Calculated properties

1. ThPtSn [F-43m]: PBE computed band gap 0.65 eV
2. KSrTiNbO6 [P4mm]: r2SCAN net magnetic moment μ 0.00 μ_B/atom
3. Ca [Im-3m]: r2SCAN formation energy per atom 0.02 eV/atom
4. Mg3Ni4O8 [R-3m, #166]: r2SCAN+U ρ_calc 5.03 g/cm^3, energy relative to the most stable decomposition products 1 meV atom⁻¹
5. ThMn2SiC [Cmcm, #63]: r2SCAN ρ_calc 8.08 g/cm^3, energy relative to the most stable decomposition products -65 meV atom⁻¹, atomisation energy per atom 5.45 eV/atom, DOS at the Fermi level 0.12 per eV per atom
6. dirubidium trisulfide [Cmc21, #36]: PBE formation energy per atom -0.80 eV/atom
7. Mg4Mn3Ni6Sb7 [R3]: r2SCAN formation energy per atom -0.40 eV/atom
8. SrFeON [I212121, #24]: r2SCAN largest atom-resolved magnetic moment 3.30 μ_B, magnetization 0.00 T, ferromagnetic stabilization energy relative to the lowest competing magnetic order -532 meV per magnetic atom